Computed values

Compound, Symmetry, Case, Method, Remark, Result
CH-covered Mo(110), -, supercell area of 1.12 nm², optB88-vdW//rev-vdW-DF2, -, "mean formation energy per adsorbate (14.3 per nm², against CH4(g) and H2(g)) 1.15 eV"
amorphous SiO2 network averaging 1/6 OH group per Si atom (model stoichiometry Si36O75H6), -, "reaction Si-O + NH3 → Si-NH2 + H-O of one molecule with one Si-O bond, at the bond with the most stable TS found", PBE0-D3(BJ) on r2SCAN+rVV10 geometries, "barely checked against measurements; the glass is a bond-switching model; probably about 0.2 eV too low, to judge by coupled cluster on molecules", activation barrier (from the molecule's lowest state beside the bond) 0.78 eV
monoclinic gallium sesquioxide, -, "Ga vacancy (V_Ga), charge 0, spin 1/2, on the Ga site with 4 O at a mean 1.84 Å, about C1 symmetry, nucleus: O with 3 Ga at 1.84 to 1.92 Å, 2.56 Å from the atom with the most spin", r2SCAN on HSE06 geometries, this charge is never the stable one; in a test radical the isotropic part was over 25% off the all-electron value, isotropic ¹⁷O hyperfine coupling a -6.52 MHz; axial ¹⁷O hyperfine coupling b (A∥ = a + 2b) -3.45 MHz
4H-SiC/SiO2 heterostructure formed on the polar faces (model no. 4), -, C atom (bonded to 1 H at 1.11 Å and 3 Si at 1.82 to 1.86 Å; bonded to the added H; 1.4 Å into the 4H-SiC from the interface at the Si face (0001) of 4H-SiC) at a regular C-C bond with added H (charge 0; spin moment 1 μB; 1.0 Å into the 4H-SiC from the interface at the Si face (0001) of 4H-SiC) in a stack, HSE06 ΔSCF, "atoms' shifts narrowly missed their lab check; one small model of the interface; the mean of any spin-split line; the passivant doesn't stay bonded at the defect; the named bond stays whole, and another breaks", core-level C 1s binding-energy shift (relative to the same atom without the defect) -1.02 eV
N_O defect in a-In-Zn-O (In/Zn = 1/3), -, "oxygen position formerly bound to zinc at 1.96, 1.96 and 1.99 Å and indium at 2.18 Å, Fermi level at the bottom of the conduction band, relative to half a molecule each of N2 and O2", HISS, "a learned potential made the glass; not checked against measurements, and a related check on crystals missed; one site in one model; may include the glass's own relaxation", formation energy (charge +1) 6.22 eV; formation energy (charge -1) 4.10 eV
W adatom on suspended single-layer 1H-MoS2 with a single Re_Mo substitution, -, -, rev-vdW-DF2 on r2SCAN+rVV10 geometries, the same calculation in r2SCAN+rVV10 missed its lab check; a lower state that displaces an atom of the sheet isn't counted, "binding energy (at its deepest site, against the free atom, positive if bound) 5.09 eV; energy relative to an adatom on the pristine sheet (at its deepest site) -2.96 eV"
CO-covered Al/Ni-terminated NiAl(110), -, supercell area of 0.94 nm², rev-vdW-DF2, "not checked against measurements; a forced packing, past saturation; lies above a mixture of thinner and denser layers in rev-vdW-DF2", mean adsorption energy per adsorbate (negative if bound) (13.8 per nm²) -0.73 eV
the aqueous cleavage of the Ge-Si bond of Ge(OSiH3)3-SiH3 (a cluster model of SiGe under its native oxide) by water, -, "3 further explicit waters, in pure water, an alternative to the lowest path found, associative path", PBE0-D3(BJ)/SMD//B3LYP-D4, this method missed its lab check; ωB97M-V's barriers for Ge and SiGe are far above those from measured etch rates, Gibbs energy barrier at 25 °C (largest rise from the reactants or any minimum reached first) 178.4 kJ/mol
gas-phase dissociative ionization e⁻ + InMe3(NH3) → InMe3⁺ + NH3 + 2 e⁻, -, -, PBE0-D3(BJ)//ωB97X-D3(BJ), not checked against measurements, thermochemical threshold energy at 0 K 8.51 eV
the gas-phase dissociative ionization e⁻ + ZrF2(NMe2) → ZrF(NMe2)⁺ + F + 2 e⁻, -, -, r2SCAN-D4//ωB97X-D3(BJ), not checked against measurements, thermochemical threshold energy at 0 K 13.04 eV
[Zn(C6H5O7)(OH)(H2O)]²⁻ in aqueous solution, -, "distorted trigonal bipyramidal, singlet, ligand bound by 1 alcohol OH and 2 carboxyl O, protonated at coordinated alcohol O; ligand, in any protonation state: citrate", ωB97M-V/SMD//B3LYP-D4 with no outer waters, -, lowest Wiberg bond order from Zn to the ligand's carboxyl O 0.13; highest Wiberg bond order from Zn to the ligand's carboxyl O 0.14; Wiberg bond order from Zn to the ligand's alcohol OH 0.08; Wiberg bond order from Zn to hydroxide 0.25; Wiberg bond order from Zn to water 0.08
gaseous NbOF3, -, name: trifluorooxoniobium, ωB97M-V//ωB97X-D3(BJ), not checked against measurements, vertical ionization energy 13.10 eV; adiabatic ionization energy 12.12 eV; vertical electron affinity 0.10 eV; adiabatic electron affinity 1.17 eV; anion vertical detachment energy 2.19 eV
SiO2 on (001) silicon, -, mean line of the regular Si atoms inside the amorphous SiO2 in a stack, HSE06 ΔSCF, one small model of the interface; includes this model's interface dipole, "core-level Si 2p binding energy (from the valence band maximum of Si, calibrated to one measured line) 103.24 eV"
Ni2Al3, P-3m1, 0.2 at.% Ni-rich, RPBE + transition-state theory with r2SCAN vibrations, the same calculation in r2SCAN missed its lab check on diffusion in compounds; leaves out a mechanism that could be faster; a lower path may exist, Arrhenius activation energy at 300 °C of the net-transport (not tracer) diffusivity of Al (in the basal plane) 2.86 eV; log10 of the net-transport (not tracer) diffusivity of Al in cm²/s at 100 °C (in the basal plane) -41.1; log10 of the net-transport (not tracer) diffusivity of Al in cm²/s at 300 °C (in the basal plane) -27.6; log10 of the net-transport (not tracer) diffusivity of Al in cm²/s at 400 °C (in the basal plane) -23.8
Zn/Ti co-substituted wurtzite Al0.67Sc0.33N with cation-site fractions of 8.33% Zn and 8.33% Ti, -, "zero pressure, one Al24Sc16Ti4Zn4N48 SQS", DFT (LDA), -, longitudinal sound speed along c at open circuit 7.64 km/s
amorphous In-Ga-Zn oxide (In:Ga:Zn = 1:3:6), -, "Zn atom (bonded to 5 O at 1.97 to 2.15 Å), defect-free, quenched sample 2", LAK on r2SCAN geometries, such values missed their lab check; a learned potential made the glass, quadrupole coupling C_Q of ⁶⁷Zn 15.2 MHz
beta-trisilicon tetranitride, -, "interstitial Ti (Ti_i) diffusion, path: the lowest for long-range travel along one line, charge +2", DFT-HSE06, the supercell may bias an open shell's anisotropy; not checked against measurements, slope of the migration barrier with tensile biaxial strain in the (001) plane -38 meV/%; slope of the migration barrier with tensile strain under uniaxial stress along [100] (minimum over orientations) -78 meV/%; slope of the migration barrier with tensile strain under uniaxial stress along [100] (maximum over orientations) 41 meV/%
gas-phase reaction Ti(MeCp)(OiPr)3 → Ti(MeCp)(OH)(OiPr)2 + propene, -, -, ωB97M(2)//PBE0-D3(BJ), not checked against measurements, activation enthalpy at 298 K (one step) 244.6 kJ/mol
TiO2 with a rutile-type crystal structure, -, "(111) film clamped to the lattice of SnO2, space group Cc, the ideal rutile cell's axes a ≤ b", DFT (LDA), the same calculation in PBEsol on the r2SCAN+rVV10 structure missed its lab check, optical permittivity along a 6.45; optical permittivity along b 6.45; optical permittivity along c 8.18
monoclinic HfO2, P21/c, "interstitial Ir, net spin 1 μB at charge +4 and 0 μB at charge +3", DFT-HSE06, an unsure charge correction, mass-weighted displacement ΔQ between the charge states (+4/+3) 1.84 amu^½ Å; largest displacement of an atom between the charge states (+4/+3) 0.07 Å
"tBuOH adsorbed on Si0.5Ge0.5(100)-(2×1), with one H on each dimer atom", -, "adsorbed without dissociation, 0.82/nm²", r2SCAN+rVV10, "one random arrangement of the alloy; at best metastable, as a reacted form is lower in r2SCAN+rVV10", deformation energy of the surface 0.01 eV; deformation energy of the adsorbate 0.00 eV; interaction energy of the deformed adsorbate and surface -0.36 eV; nonlocal dispersion term of the adsorption energy -0.24 eV
"electron-induced cleavage of a free GaCl2(OH) molecule into neutral GaCl2, the OH⁺ fragment ion and 2 outgoing electrons", -, -, ωB97M-V//ωB97X-D3(BJ), not checked against measurements, thermochemical threshold energy at 0 K 17.16 eV
amorphous Al2O3 with 7.2×10¹⁴ OH/cm², -, "tetrakis(dimethylamido)molybdenum adsorbed on a full inhibitor layer of (dimethylamino)trimethylsilane (bound by SiMe3(NMe2) + H* → SiC3H9* + C2H7N; 2.7 per nm²), surface cell area 1.11 nm²", r2SCAN+rVV10, not checked against measurements; one patch of a glass that a learned potential made; the slab has a lower form, molecular adsorption energy (negative if bound) -0.66 eV
α-cristobalite SiO2(101) with 4.9 single silanols per nm², -, "etch step (*O)3Zr(OH) + HF(g) + H2O(g) → (*O)3ZrF + H2O(g) + H2O(g) (HF replacing OH, with H2O as the proton's relay; Zr in place of the reacting Si atom), 1.63 nm² cell", r2SCAN+rVV10, the saddle covers only a later part of the step; the saddle may be that of another motion, "change in the cell's outward dipole (at the transition state, from the surface before the step) 0.17 e Å"
otherwise H-passivated 4H-SiC(0001) surface with bilayer-high steps, -, "reaction C2H5* → H* + C2H4(g) (β-hydride elimination; the group's β H atom goes to the C atom that bore the alkyl) at two neighbouring atoms of a step's edge (C-C2H5 and C-H), 2.62 nm² supercell", transition-state theory on ωB97M-V//r2SCAN+rVV10, not checked against measurements; a lower path may exist, log10 of the rate constant of crossing the barrier in s⁻¹ (1100 °C) 1.3; log10 of the rate constant of crossing the barrier in s⁻¹ (1350 °C) 3.4; log10 of the rate constant of crossing the barrier in s⁻¹ (1600 °C) 4.9
Cu2O(100) with 5.6 bridging OH per nm² (a model of copper's native oxide), -, "bis(cyclopentadienyl)dihydridomolybdenum adsorbed, 1.43 nm² cell", transition-state theory on HSE06-D3(BJ)//r2SCAN+rVV10, not checked against measurements, Arrhenius activation energy of molecular desorption (250 °C) 1.08 eV; log10 of the rate constant of molecular desorption in s⁻¹ (150 °C) 4.3; log10 of the rate constant of molecular desorption in s⁻¹ (250 °C) 6.8; log10 of the rate constant of molecular desorption in s⁻¹ (350 °C) 8.4; log10 of the rate constant of molecular desorption in s⁻¹ (450 °C) 9.6
F_O in low-density a-InGaZnO4 (5.53 g/cm³), -, "fourfold O site in the pristine host, with Ga at 1.90 Å, Zn at 2.02 and 2.12 Å, and In at 2.11 Å", HISS, a learned potential made the glass; not checked against measurements; one site in one model, "reaction energy of filling the O vacancy (negative if favourable) (from ½F2, charge 0 when empty and +1 when filled, Fermi level at the conduction band minimum) -4.32 eV; reaction energy of filling the O vacancy (negative if favourable) (from ½F2, charge +2 when empty and +1 when filled, Fermi level at the conduction band minimum) -4.56 eV"
reaction AlH(CH3)2(g) + SiH2Cl2(g) → Al(SiHCl2)(CH3)2(g) + H2(g), -, -, PBE0-D3(BJ)//ωB97X-D3(BJ), not checked against measurements, reaction enthalpy at 298 K -3.6 kJ/mol
rock-salt MgO supercell with 1 of its 16 Mg atoms replaced by Sr, -, "stress-free, space group Im-3m", DD-PBE0 on r2SCAN+rVV10 geometries, not checked against measurements, computed band gap 7.5 eV
W (wolfram), Im-3m, "under uniaxial compression along [100], all other stress components relaxed", DFT-PBEsol, not checked against measurements, ideal compressive strength (first peak of the true stress) 48.0 GPa; engineering compressive strain at the peak stress 11 %
clean Ru(0001) surface, -, "reaction [C5H14NSi]* + Ti(NMe2)4 → NMe2* + [C5H14NSi]Ti(NMe2)3* (Ti(NMe2)4 = tetrakis(dimethylamido)titanium) at a full inhibitor layer of (dimethylamino)trimethylsilane (bound by SiMe3(NMe2) → SiC5H14N* + ½ H2; 1.9 per nm²), surface cell area 1.57 nm²", optB88-vdW//r2SCAN+rVV10, "not checked against measurements; from a constrained structure, not a true saddle", transition-state energy (relative to the separated reactants) 1.42 eV; activation barrier (from the adsorbed state) 2.27 eV
interstitial O in amorphous In-Ga-Zn oxide (In:Ga:Zn = 1:1:2), -, "at a site where it rests at charge 0 as a peroxide ion, with O bonded to Ga at 1.97 Å, Ga at 2.05 Å, and O bonded to Ga at 1.92 Å, Zn at 1.95 Å", DFT-HSE06, "a learned potential made the glass; not checked against measurements, and a related check on crystals missed; a single hole may be bound too weakly; one site in one model; includes a lasting rearrangement of the glass", transition level below conduction band (0/-1) 0.32 eV; transition level below conduction band (-1/-2) 1.18 eV; transition level above valence band (0/-1) 2.19 eV; transition level above valence band (-1/-2) 1.33 eV